{"formula": "Sr2Mg3Pd2", "sg": "C2/m", "xc": "r²SCAN", "enthalpy of formation [eV per atom]": -0.47}